Calculated properties

NaTlS2 in C2/m
functional: DFT-PBEsol
Voigt–Reuss–Hill shear modulus: 22.21 GPa
VRH-averaged elastic modulus E: 57.15 GPa
Poisson's ratio (Voigt–Reuss–Hill average): 0.287
longitudinal acoustic velocity (polycrystalline average): 3.667 km s⁻¹
transverse elastic wave velocity in the polycrystal: 2.005 km s⁻¹
Debye temperature ΘD from the average sound velocity: 237.9 K

HfZr₄Zn₅ in P4/mmm, Ti_Hf center, 1 in every 4 substituted
functional: PET-MAD-S 1.6+D3(BJ) (machine-learned potential)
energy of substitution: 0.12 eV

NiCu₃ in Pmmn, (001)-oriented surface, t_film = 12.9 Å
functional: BEEF-vdW
remark: doubtful
density of states within about 0.2 eV of the Fermi energy: 0.418 states/eV per atom

Co in P6/mmm, (0001)-oriented surface, t_film = 11.2 Å
functional: DFT-PBEsol
density of states within about 0.2 eV of the Fermi energy: 1.091 states/eV per atom
spin polarisation in the vicinity of the Fermi level: -70.01 %
maximum spin magnetic moment on a single atom: 1.716 Bohr magnetons
orbital contribution to the magnetic moment of the most magnetic element: 0.062 Bohr magnetons

Cs₂ScCoBr₆ in P-3m1, (10-10)-oriented surface, t_film = 6.6 Å
functional: MACE-MPA-0+D3(BJ) (machine-learned potential)
surface energy: 0.19 J m-2

HfZr5P2As2 in Cm
functional: r²SCAN+D3(BJ)+SOC
density of states within about 0.4 eV of the Fermi energy: 0.542 states/eV per atom

SrMg₄ in I4/m, (110)-oriented surface, t_film = 20.3 Å
functional: DFT-HSE06
calculated bandgap: 0.00 eV

Pb₄SnSTe₄ in Cm
functional: PET-OMAD-S (machine-learned potential)
Voigt–Reuss–Hill shear modulus: 19.97 GPa
VRH-averaged elastic modulus E: 51.86 GPa
Poisson's ratio (Voigt–Reuss–Hill average): 0.299
longitudinal acoustic velocity (polycrystalline average): 2.965 km s⁻¹
transverse elastic wave velocity in the polycrystal: 1.589 km s⁻¹
Debye temperature ΘD from the average sound velocity: 167.7 K

rock salt PbSe, vanadium on the Pb site, 1 in every 16 substituted
functional: DFT-HSE06
energy of substitution: -0.77 eV

CaMgGa₂ in P4/mmm, Sn_Ga center, 1 in every 16 substituted
functional: DFT-PBEsol
density of states within about 0.4 eV of the Fermi energy: 0.352 states/eV per atom

RbMgCrF6 in P312, K substituting for Rb, 25% K
functional: DFT-HSE06
calculated widest DOS gap near the Fermi level EF: 5.954 eV
calculated HOMO-LUMO gap: 5.954 eV
total spin moment ms of the cell: 12 Bohr magnetons
maximum spin magnetic moment on a single atom: 2.585 Bohr magnetons

Hf2TiSe2Te4, neutral Ti-on-Te antisite (next to 3 Hf) in a sheet, 27-atom cell, from the pure elements
functional: DFT (LDA)
remark: doubtful: it includes the strain energy of another functional's geometry
E_f: 3.40 eV

NbGe₂ in P3₂12, Au_Ge center, 1 in every 18 substituted
functional: DFT-HSE06
density of states within about 0.4 eV of the Fermi energy: 0.262 states/eV per atom

Sc₂Pd₂Ag in P4/mbm
functional: DFT-PBEsol
density of states within about 0.4 eV of the Fermi energy: 0.702 states/eV per atom

Sc4WRu5 in P4/mmm
functional: DFT-HSE06
calculated bandgap: 0.00 eV

Ag₃Cu₂NiSn₂ in P-4m2, Au_Ni center, 1 in every 4 substituted
functional: DFT-r2SCAN
energy of substitution: -0.32 eV

MoPO4 in Cmcm, Mn substituting for Mo, 1 in 8
functional: DFT-r2SCAN
remark: not the ground state
a: 5.263 Å
lattice parameter b: 8.044 Å
lattice parameter c: 6.649 Å
doped-site bond distance d_avg, averaged over the 6 nearest neighbours: 2.176 Å
relative variation of the volume per atom: -0.336 %

Ta₇NbN₄ in P3m1, V_Ta⁰ center (site 2 of 7), vs. pure elements, 48 atoms/cell
functional: DFT-HSE06
remark: doubtful: it includes the strain energy of another functional's geometry
E_f: 2.88 eV

Co₅Pt₃Pd₂ in P4/mmm, Au_Co center (next to 4 Co, 4 Pd and 4 Pt), 20% Au doping
functional: rMGGAC
remark: doubtful
density of states within about 0.4 eV of the Fermi energy: 0.823 states/eV per atom
spin polarisation in the vicinity of the Fermi level: -23.90 %
total spin moment ms of the cell: 5.062 Bohr magnetons
maximum spin magnetic moment on a single atom: 2.271 Bohr magnetons

TiCu3AgAl in Amm2
functional: LAK
calculated bandgap: 0.00 eV

Pt₃PdNi₄ in P4mm
functional: DFT-PBEsol
formation energy per atom: -0.05 eV/atom

Mg₂HfTiO₆ in R3
functional: DFT-r2SCAN
formation energy per atom: -3.39 eV/atom

TiVMoCo in F-43m, v_Ti⁰ center, 32 atoms/cell
functional: DFT-PBEsol
density of states within about 0.4 eV of the Fermi energy: 0.826 states/eV per atom

TiCo in Pnma, (100)-oriented surface, t_film = 7.8 Å
functional: DFT-PBEsol
E_vac − EF: 3.42 eV